First-principles data

Calculations on an atomically thin sheet of antimony selenide with revPBE yield a computed minimum direct band gap of 0.926 eV.